According to vdW-DF-cx, a 2D sheet of ZrSeHI (remark: doubtful) has an electron affinity χ of 2.67 eV.
At the mTASK level, a sheet of Te2Se (two layers, parallel, Te over Te) (remark: doubtful: a label or description may not fit the structure that was computed) shows an electron affinity χ of 4.91 eV.
According to TASK, a 2D sheet of VSe2H (bilayer, parallel stacking, Se over Se) has an electron affinity χ of 4.12 eV.
According to rVV10, a sheet of Ca2In2S5 (two layers, parallel, S over S) has an electron affinity χ of 5.20 eV.
At the LDA level, a 2D sheet of Sb2S2Te (bilayer, parallel stacking, S over Te) shows an electron affinity χ of 5.11 eV.
At the r2SCAN+D4 level, a 2D sheet of lutetium oxide bromide (bilayer, 180° twist, Br on top of O) shows an electron affinity χ of 3.21 eV.
According to HSE06+D3(BJ), a 2D sheet of SnHgSe2 (bilayer, parallel stacking, Se over Sn) (remark: doubtful) has an electron affinity χ of 4.11 eV.
According to WC, a sheet of Sc2Se3 (two layers, turned 180°, Se over a deeper Se) has an electron affinity χ of 4.90 eV.